First-principles data

With HSE, we obtain for chlorine incorporated in place of oxygen in a low-density amorphous InGaZnO4 network (mass density 5.24 g/cm³) (at an O site originally bonded to Ga at 1.82 Å, Zn at 1.90 Å, In at 2.11 Å, Fermi level at the conduction band minimum, against ½Cl2 and ½O2) (remark: a learned potential made the glass; not checked against measurements; one site in one model) an E_f (q = +1) of 1.76 eV.
With transition-state theory on PBEsol with r²SCAN+rVV10's prefactor, we obtain for a single Ir adatom at an A step (with a square microfacet) of Ir(111) (remark: the same calculation in r2SCAN+rVV10 missed its lab check on barriers) a k_edge per path for hopping along the step foot (T = 25 °C) of 2.6e-09 s⁻¹, a k_edge per path for hopping along the step foot (T = 100 °C) of 4.7e-05 s⁻¹, a k_edge per path for hopping along the step foot (T = 250 °C) of 3.4 s⁻¹ and a k_edge per path for hopping along the step foot (T = 400 °C) of 1700 s⁻¹.